Calculated properties

Within one-shot HSE06 on r2SCAN+rVV10 orbitals and geometries, an unsupported 6-cation-layer ZrO2 (-111) slab cleaved from the monoclinic P21/c phase (dysprosium doping in the second cation plane, 2 Dy in place of Zr plus 1 O vacancy per 44 Å², bare surfaces) (remark: the same calculation in r2SCAN+rVV10 missed its lab check; includes a move of the O vacancy to the surface) is found to have a segregation energy of dysprosium relative to the middle of the film, negative if favourable of -0.508 eV per Dy. Within PBEsol on r2SCAN+rVV10 geometries, a t-Hf0.5Zr0.5O2 (101) slab in vacuum (P42/nmc, 6 cation layers) (hkl referred to a 3.6×3.6×5.2 Å cell, Hf/Zr alternating planes, clean surfaces, 2 Dy substituting Hf and 1 O vacancy per 45 Å², dopants in cation layer 2) (remark: the same calculation in r2SCAN+rVV10 missed its lab check; the doped film is only metastable with the dopants in the middle; includes a rearrangement of a face with the dopants in the middle) is found to have a segregation energy of dysprosium relative to the middle of the film, negative if favourable of -0.485 eV per Dy.